DFT results

ZnV2O6 (space group Pbcn), holes by HSE06 with spin–orbit coupling -> (S²σ/τ)_max at T = 300 K 19 ×10¹⁰ W/(m K² s), (S²σ/τ)_max at T = 600 K 31 ×10¹⁰ W/(m K² s), (S²σ/τ)_max at T = 900 K 34 ×10¹⁰ W/(m K² s)
Zn2SnSe4 (space group No. 82), Mn substituting for Sn, in the growth that favours it most by r²SCAN+rVV10 with HSE06 band edges -> ΔE_f(q = +1) with the Fermi energy at the VBM 1.21 eV